DFT results

formula  space group  system  theory  remark  result
one Cd atom on free-standing pristine monolayer 1H-WSe2  -  where it lands  r2SCAN+rVV10  -  Bader charge on the Cd atom 0.06 e; Hirshfeld moment on Cd 0.00 Bohr magnetons; total magnetization 0 Bohr magnetons; closest Cd–Se distance 3.55 Å
interstitial Cd in organosilicate glass (SiCOH) with a CH3/Si ratio of 2/3  -  charge +2 e, most stable site in each amorphous cell, cell-averaged  r²SCAN  the glass is a bond-switching model  Bader charge on the Cd atom 1.41 e; total magnetization 0 Bohr magnetons
cubic copper  Fm3̄m  Cd substituting for Cu at the unstable stacking fault for 1/2[11̄0] slip on (110)  r²SCAN  -  Q_Bader(Cd), site nearest the fault plane 0.22 e; distance between cadmium and its closest atom, for Cd on the site nearest the fault plane 2.454 Å; QTAIM charge of Cd at a site remote from the fault 0.19 e; shortest interatomic distance to Cd at a site far from the fault 2.605 Å; relaxation volume at a bulk-like site far from the fault plane 8.3 Å3
single Cd atom on S-deficient freestanding monolayer 1H-TaS₂, one S atom removed from the top surface  -  deposited from above, final relaxed position  rev-vdW-DF2  -  Bader charge on the Cd atom 0.29 e; Hirshfeld moment on Cd 0.00 Bohr magnetons; total magnetization 0 Bohr magnetons; closest Cd–Ta distance 3.04 Å